Simulation summary

PBEsol gives zinc-blende InP in F-43m, no. 216 a Poisson's ratio (Voigt–Reuss–Hill average) of 0.293, an empirical Vickers hardness estimate of 4.875 GPa, a longitudinal sound velocity v<sub>l</sub> (polycrystalline) of 4.800 km/s, a shear sound speed (polycrystalline) of 2.599 km/s and a θ<sub>D</sub> from the mean sound velocity of 294.0 K. Experiment gives InP (F-43m) a Poisson's ratio of 0.36, a microindentation hardness of 4.1 GPa, a longitudinal speed of sound of 5.13 km/s, a transverse speed of sound of 3.1 km/s and a Debye temperature of 322 K (calorimetric, low-temperature specific heat). LDA gives rock-salt BaO in Fm-3m (at 6 GPa) a Poisson's ratio (Voigt–Reuss–Hill average) of 0.329, a longitudinal sound velocity v<sub>l</sub> (polycrystalline) of 5.080 km/s, a shear sound speed (polycrystalline) of 2.566 km/s and a θ<sub>D</sub> from the mean sound velocity of 320.3 K. As measured, BaO (rock salt, Fm-3m) at ambient pressure has a Poisson's ratio of 0.297 (298 K, adiabatic, Hill average of single-crystal constants, ultrasonic pulse), a longitudinal speed of sound of 4.489 km/s (280 K, adiabatic, Hill average of single-crystal constants, ultrasonic pulse), a transverse speed of sound of 2.473 km/s (280 K, adiabatic, Hill average of single-crystal constants, ultrasonic pulse) and a Debye temperature of 290.9 K (298 K, from elastic constants, Hill average of single-crystal elastic constants, ultrasonic pulse).